[LDA] Mg2CaH6 (P4/mmm), +0.8% equibiaxial strain in (110) (remark: without LO-TO splitting): highest phonon wavenumber at q = 0 (without LO–TO splitting) = 1730 1/cm
[rigid-ion Morse (force field)] magnesium monoxide (R3m): lowest zone-centre optic mode frequency (negative when imaginary) = 84.83 1/cm
[PBEsol] SrSb2HfO6 (R3): modulus of rigidity (Hill average) = 18.30 GPa, Young's modulus (Voigt–Reuss–Hill average) = 44.82 GPa, C11 = 92.51 GPa, C12 = 53.61 GPa, C13 = 3.32 GPa
[mBEEF] InCuPtHf (F-43m): ΔEf = -0.66 eV atom⁻¹
[r²SCAN] Pb2HgI4 (C2/m): I-site bond distance averaged over the first neighbor shell = 3.364 Å
[LDA] WMn2Pt (P4/mmm): ΔEf = -0.12 eV atom⁻¹
[optB86b-vdW] C2H3HgClN (P2_1/m) (remark: doubtful: it includes the strain energy of another functional's geometry): ΔEf = 0.03 eV atom⁻¹
[mBEEF] Hf3MgN (Pm-3m): density of states within about 0.2 eV of the Fermi energy = 0.497 states/eV per atom
[PBEsol] Ni6CuNb (Cmmm): lowest zone-centre optic mode frequency (negative when imaginary) = 93.85 1/cm
[PBEsol] TiTaN (P31m): cell volume per atom = 12.5 Å3/atom
[PBEsol] BaLaNi2Bi2 (P-3m1) (remark: without LO-TO splitting): highest phonon wavenumber at q = 0 (without LO–TO splitting) = 189 1/cm
[r²SCAN] Mg2Hg2SSe3 (P3m1), -3% biaxial strain in the (10-10) plane: strain energy = 10.56 meV per atom, mean in-plane stress σ∥ (positive = tensile) = -2.073 GPa
[LDA (VWN)] PdTi2B2 (Cmmm): density of states within about 0.2 eV of the Fermi energy = 0.562 states/eV per atom
[DD-PBE0] GaAlTe5 (I-4): calculated band gap = 1.68 eV
[r²SCAN] KLaGeF6 (P3): cell volume per atom = 15.5 Å3/atom
[r²SCAN] SrAlSn (P-6m2): cell volume per atom = 29.3 Å3/atom
[LDA] Sr2CsO6I (R-3): hole eff. mass (directional harmonic avg.) = 2.814 mₑ
[PBEsol] Hf2CS (R-3m): ρ(300 K) = 29.8 μΩ-cm
[r²SCAN] Al2Ga2P2BiSb (Pmm2) (remark: without LO-TO splitting): highest phonon wavenumber at q = 0 (without LO–TO splitting) = 390 1/cm
[HSE06] Ga3AlN3As (Cm): density of states within about 0.2 eV of the Fermi energy = 0.037 states/eV per atom
[PBEsol] NbMnLaO6 (P312): lowest zone-centre optic mode frequency (negative when imaginary) = 70.02 1/cm
[r²SCAN] GaInNAs (R3m) (remark: without LO-TO splitting): highest phonon wavenumber at q = 0 (without LO–TO splitting) = 574 1/cm
[PBEsol] TiHf3CN3 (P3m1): cell volume per atom = 11.1 Å3/atom
[HSE06] NiBaSO (Cmcm): calculated band gap = 0.00 eV